silicon-I, Pt–C complex (Pt_Si–Cᵢ), charge +1, spin 1/2, about Cs symmetry, nucleus: Si with 4 Si at 2.34 to 2.36 Å, 3.19 Å from the atom with the most spin, mean of 2 alike by HSE06 -> ∫(ρ↑ − ρ↓) dV over the atom's Voronoi cell 0.034 electrons, s-orbital spin population in the atom's PAW sphere 0.004 electrons, p contribution to the site's PAW-sphere spin magnetisation 0.012 electrons, d-orbital spin population in the atom's PAW sphere 0.001 electrons